TaRh [Pmma], (100) surface, 13.6 Å film
functional: r2SCAN
average nearest-neighbor distance: 2.665 Å
slab thickness d between the centres of the outermost atoms: 11.53 Å
shortest interatomic distance d_min: 2.623 Å

Cu3Au-type MnNi3(311) surface, 6.3-Å-thick slab
functional: PBEsol
average nearest-neighbor distance: 2.398 Å
slab thickness d between the centres of the outermost atoms: 5.243 Å
shortest interatomic distance d_min: 2.375 Å

Au-Ga-Sn compound Au2GaSn2 [Cmc2_1, orthorhombic], (010) surface plane, 13.0-Å-thick slab
functional: r2SCAN
average nearest-neighbor distance: 2.694 Å
slab thickness d between the centres of the outermost atoms: 10.48 Å
shortest interatomic distance d_min: 2.528 Å

HfTa2TiSe8 [Cm], sheet, 2 layers
functional: r2SCAN+D3(BJ)
average nearest-neighbor distance: 2.582 Å
thickness between the outermost atoms: 9.432 Å
mean spacing of neighbouring layers: 6.199 Å